DFT results

With ωB97M-V//ωB97X-D3(BJ), we obtain for dissociative electron ionisation of an isolated C<sub>2</sub>F<sub>5</sub>Br molecule into C<sub>2</sub>F<sub>5</sub>⁺, atomic bromine and 2 outgoing electrons (parent molecule: bromopentafluoroethane) a thermochemical threshold E<sub>th</sub>(0 K) of 12.03 eV. Calculations on Si (silicon) [Fd-3m] (under (001)[100] shear, all other stress components relaxed) with HSE06 on r2SCAN geometries (remark: past the first instability in r2SCAN; on a coarse k-mesh that may miss the band edges) yield a band gap at the r2SCAN maximum stress of 0.00 eV. Calculations on the recoil ejection of Se from the surface of single layer of WSe<sub>2</sub> (kick 25° from the outward normal at a random open azimuth to the Se atom, which has 3 Se-W bonds to the surface and is outermost, 1.51 nm² cell at 0 K, one trajectory after a recoil of 6.472 eV) with r2SCAN molecular dynamics yield a restoring force on the selenium atom at t = 14.73 fs of 3.66 eV/Å, a restoring force on the selenium atom at t = 34.99 fs of 3.15 eV/Å, a restoring force on the selenium atom at t = 59.7 fs of 1.87 eV/Å, a restoring force on the selenium atom at t = 100.56 fs of 0.29 eV/Å, a restoring force on the selenium atom at t = 142.56 fs of 0.13 eV/Å and a restoring force on the selenium atom at t = 190.56 fs of 0.13 eV/Å. With rev-vdW-DF2, we obtain for the reaction MoO2Cl2* + Si* → MoO2Cl* + SiCl* on Mo(110) (remark: this method missed its lab check; only an estimate, as no saddle converged) a transition-state energy relative to the separately adsorbed reactants of 1.43 eV. Calculations on the Na<sub>Si</sub> defect in Ti<sub>5</sub>Si<sub>3</sub> (pentatitanium trisilicide) [P6<sub>3</sub>/mcm] (chemical-potential range limited by precipitation of the pure elements or by vacancies forming spontaneously, without other compounds as competing phases) with optB86b-vdW on r2SCAN geometries (remark: not checked against measurements) yield an E<sub>sol</sub>(Na), Ti-rich, μ_Na = E<sub>bulk</sub>(Na) of 3.48 eV and an E<sub>sol</sub>(Na), Si-rich, μ_Na = E<sub>bulk</sub>(Na) of 5.55 eV. With ωB97M-V/C-PCM//B3LYP-D4, we obtain for the cleavage of the Ge-H bond in Ge(GeH<sub>3</sub>)(OH)<sub>2</sub>-H (Ge cluster model) by aqueous OH⁻ (microsolvated by 3 extra waters, 1 mol/L etchant, associative route, not the most favorable path found) (remark: this method missed its lab check; ωB97M-V's barriers for Ge and SiGe are far above those from measured etch rates) an effective activation Gibbs energy at 25 °C (maximum rise above the lowest preceding minimum, reactants included) of 95.7 kJ/mol. Calculations on one Mn atom on free-standing pristine monolayer 1H-TaS2 (at the transition state for passing through) with rev-vdW-DF2 yield a vertical distance from the sheet midplane of 0.30 Å, an atoms-in-molecules (AIM) charge on Mn of 0.47 e, a Hirshfeld atomic spin moment, Mn of 0.77 Bohr magnetons, a total magnetization of 0.37 Bohr magnetons, a distance of closest approach between Mn and S atoms of 2.23 Å and a distance of closest approach between Mn and Ta atoms of 2.31 Å. Calculations on the asymmetric 54.0° grain boundary (-2 -11 8)/(-4 -1 2) (Σ63) in fcc Cu with RPBE (remark: not checked against measurements) yield an E<sub>GB</sub> of 0.79 J m⁻². Calculations on an In atom (bonded to 5 O at 2.04 to 2.41 Å) in amorphous-phase InGaZnO<sub>4</sub> (defect-free, melt-quenched sample 2) with r²SCAN (remark: such values missed their lab check, which had only other elements; a learned potential made the glass; the sign means little, as η is near 1) yield a ¹¹⁵In C_Q of -202 MHz and an asymmetry η<sub>Q</sub> of the quadrupole coupling tensor of 0.97. Calculations on adsorbed Co(CH<sub>2</sub>CHCH<sub>2</sub>)(CO) on Al/Co-terminated CoAl(110) with optB88-vdW//rev-vdW-DF2 (remark: the same calculation in rev-vdW-DF2 missed its lab check) yield a formation energy referenced to solid Co and gas-phase CH<sub>4</sub>, H<sub>2</sub>O and H<sub>2</sub> of 3.73 eV. Calculations on an O atom (bonded to 2 Ga and 1 Zn; 2.69 Å from the defect) at interstitial H (charge -1; as a hydroxyl; nearest metals Ga at 2.4 Å, In at 2.6 Å, Zn at 2.9 Å, Ga at 3.1 Å and Ga at 3.3 Å) in amorphous 1:1:2 indium-gallium-zinc oxide with r²SCAN (remark: such values missed their lab check; a learned potential made the glass; metals trap two of the electrons, and in HSE06 such forms are almost never as stable as charge +1; includes a lasting rearrangement of the glass) yield a ¹⁷O C_Q of -4.79 MHz and an asymmetry η<sub>Q</sub> of the quadrupole coupling tensor of 0.26. With harmonic transition-state theory on r2SCAN+rVV10//rev-vdW-DF2, we obtain for the reaction Ru(C2H5)Cp(CO)2* + H* → Ru(C2H5)(CO)2* + CpH* on Ru(10-15) (remark: the same calculation in rev-vdW-DF2 missed its lab check on barriers; only an estimate, as no saddle converged) a log10 k<sub>fwd</sub> (s⁻¹ per site, unit coverages) at 200 °C of -5.1, a log10 k<sub>fwd</sub> (s⁻¹ per site, unit coverages) at 300 °C of -1.8, a log10 k<sub>fwd</sub> (s⁻¹ per site, unit coverages) at 400 °C of 0.6 and a log10 of the reverse rate constant in s⁻¹ at 300 °C, per site at unit coverages of -15.6. Calculations on the reaction H2* → 2 H* on Si-terminated tetragonal MoSi2(112) precovered with 12.1 Si per nm² (1.24 nm² cell) with r2SCAN+rVV10//rev-vdW-DF2 (remark: not checked against measurements; the surface itself rearranges; the layer rearranges into a lower form than its reference) yield a reaction energy with each species adsorbed separately of -1.58 eV. Calculations on one hydrogen atom captured by a single vacancy in W (tungsten) [Pm-3n] (lowest-energy W site, H coordinated by 4 W) with r²SCAN (remark: rough, from a coarse k-mesh) yield a V<sub>rel</sub> of -5.1 Å3. Calculations on carbon atom replacing sulfur in a free-standing 1T-PtS<sub>2</sub> monolayer with rev-vdW-DF2 (remark: not checked against measurements) yield a formation energy when neutral (from graphite and α-S) of 3.60 eV. Calculations on an isolated neutral Cr–Pd atom pair (state: lowest found, energy reference: free atoms) with scalar-relativistic MP2 (remark: not checked against measurements) yield an interaction energy at a separation of 0.7 Å of 549.1 eV, an interaction energy at a separation of 0.8 Å of 314.0 eV, an interaction energy at a separation of 0.9 Å of 186.8 eV, an interaction energy at a separation of 1 Å of 113.9 eV, an interaction energy at a separation of 1.1 Å of 69.85 eV and an interaction energy at a separation of 1.2 Å of 42.11 eV.